At the DFT-HSE06 level, a substitutional Cu impurity at the Zn site adjacent to an O vacancy in wurtzite zinc oxide (No. 186) (charge +2, spin 1/2, about Cs symmetry, nucleus: Zn with 4 O at 1.94 to 2.02 Å, 2.89 Å from the atom with the most spin, mean of 2 alike) shows a ⁶⁷Zn electric quadrupole coupling e²qQ/h of 9.46 MHz, a η_Q of 0.75, an integrated spin magnetization in the atom's Voronoi volume of 0.000 electrons, a PAW-sphere p spin population of the atom of -0.001 electrons and a d contribution to the site's PAW-sphere spin magnetisation of 0.001 electrons.
According to DFT-HSE06, antisite Zn on the In sublattice in IGZO (InGaZnO4) (No. 10) (Ga and Zn ordered in rows, charge 0, spin 1/2, on the In site with 6 O at a mean 2.19 Å, about C2h symmetry, nucleus: Zn with 6 O at 2.04 to 2.29 Å, part of the defect, 2.04 Å from the atom with the most spin) has a ⁶⁷Zn electric quadrupole coupling e²qQ/h of 9.05 MHz, a η_Q of 0.04, an integrated spin magnetization in the atom's Voronoi volume of 0.093 electrons, a local s-channel spin population (PAW-sphere projection) of -0.023 electrons, a PAW-sphere p spin population of the atom of -0.019 electrons and a d contribution to the site's PAW-sphere spin magnetisation of 0.139 electrons.